PBE0-D3(BJ) gives the gas-phase reaction ReCp(CO)2(PMe3) → ReCp(CO)(PMe3) + CO a r(Re-C), leaving ligand, reactant geometry of 1.888 Å, a Σ(Wiberg-Mayer bond orders) to the leaving ligand of 1.27, a relaxed force constant of the dissociating bond of 425 N/m, a net Bader charge on the leaving group in the reactant of -0.42 e and an unrelaxed electronic dissociation energy of 372 kJ mol⁻¹.